Task: estimate the DFT-HSE06 result for a film, in (100) orientation, of WCo₃ (thickness ≈ 8 Å, indexed as {0001} in the underlying hexagonal cell, Ir substituted for the outermost Co).
Answer: magnetization M 0.57 μB per atom

Q: What does DFT-r2SCAN give for CoPdCuSn(112̄0) surface (P3m1) (7.8 Å thick layer)?
A: The magnetization M is 0.47 μB per atom.

Q: What does vdW-DF2 give for YMnSiN(100) surface (P4/nmm) (3.6 Å thick layer)?
A: The magnetization M is 0.00 μB per atom.

Q: What does WC give for PuRu (Pm3̄m) (remark: doubtful)?
A: The magnetization M is 2.14 μB per atom.